[MS-B86bl] MgSrCu2 (P63/mmc): formation energy per atom = -0.05 eV atom⁻¹
[PBEsol] tetragonal Bi2Ti2ZrSc (I4mm): formation energy per atom = -0.41 eV atom⁻¹
[r²SCAN] orthorhombic Nb3TiB4 (Pmm2): formation energy per atom = -0.88 eV atom⁻¹
[PBEsol] PbGe3Si6 (Imm2): formation energy per atom = 0.12 eV atom⁻¹
[PET-OMat-S (machine-learned potential)] rhombohedral Sn2NiCo2 (R3m): formation energy per atom = 0.15 eV atom⁻¹
[r²SCAN] In3GaAlAs5 (Cm): formation energy per atom = -0.44 eV atom⁻¹
[MACE-MPA-0 (machine-learned potential)] Rb2LiBiCl6 (Fm-3m): formation energy per atom = -1.69 eV atom⁻¹
[PBEsol] orthorhombic AgPt2B (Cmmm): formation energy per atom = -0.03 eV atom⁻¹
[HSE06] cubic InZnLaMg (F-43m): formation energy per atom = -0.40 eV atom⁻¹
[PET-OMat-S (machine-learned potential)] trigonal Sc2LuS3 (P-3m1): formation energy per atom = -1.87 eV atom⁻¹
[MS-PBEl] trigonal TiWHfN3 (P-3m1): formation energy per atom = -0.97 eV atom⁻¹
[r²SCAN] rhombohedral SnSi6C2Ge5 (R3m): formation energy per atom = 0.26 eV atom⁻¹
[PBEsol] tetragonal Li2NaRbSe2 (P4mm): formation energy per atom = -1.16 eV atom⁻¹
[BLYP] trigonal InCaGe (P3m1) (remark: doubtful: it includes the strain energy of another functional's geometry): formation energy per atom = -0.38 eV atom⁻¹
[r²SCAN] Pd4AgGaP (P4/mmm): formation energy per atom = -0.45 eV atom⁻¹
[r²SCAN] orthorhombic WSiC2 (Pmc2_1): formation energy per atom = 0.30 eV atom⁻¹
[r²SCAN] CsYTeSe (R3m): formation energy per atom = -1.84 eV atom⁻¹
[SevenNet-l3i5 (machine-learned potential)] monoclinic CdPbSrO2Br2 (Cm): formation energy per atom = -1.62 eV atom⁻¹
[PET-OMAD-S (machine-learned potential)] Ti6Zn2AlIn3 (I4mm): formation energy per atom = -0.24 eV atom⁻¹
[r²SCAN] monoclinic HgTlRbS2 (P2/c): formation energy per atom = -0.67 eV atom⁻¹
[r²SCAN] HfSnTe3S (P-1) (remark: doubtful: it includes the strain energy of another functional's geometry): formation energy per atom = -0.67 eV atom⁻¹
[SevenNet-0 (machine-learned potential)] tetragonal GaPt2Mn (P4/mmm) (remark: not the ground state): formation energy per atom = -0.52 eV atom⁻¹
[BEEF-vdW] LaNi3Zn2 (P6/mmm): formation energy per atom = -0.36 eV atom⁻¹
[PET-MAD-S 1.6 (machine-learned potential)] monoclinic In2Cs3I5 (C2/m): formation energy per atom = -1.36 eV atom⁻¹
[r²SCAN] tetragonal Zn5S2Se2Te (I-4m2): formation energy per atom = -0.82 eV atom⁻¹
[r²SCAN] monoclinic Sn2Ge3S2Te3 (Cm): formation energy per atom = -0.16 eV atom⁻¹
[r2SCAN+rVV10] tetragonal SnPt2Rh (P4/mmm): formation energy per atom = -0.41 eV atom⁻¹
[r²SCAN] tetragonal Si3Ge2Sn (I-4m2): formation energy per atom = 0.07 eV atom⁻¹
[rev-vdW-DF2] tetragonal GaInIr2Ca4N2 (I4/mmm): formation energy per atom = -0.64 eV atom⁻¹
[HSE06] rhombohedral Ge4SnSSe4 (R3m): formation energy per atom = -0.21 eV atom⁻¹
[BLYP] tetragonal RuTiCN (I-4m2) (remark: doubtful: it includes the strain energy of another functional's geometry): formation energy per atom = -0.25 eV atom⁻¹
[mBEEF] cubic Mg4SrK (F-43m): formation energy per atom = 0.06 eV atom⁻¹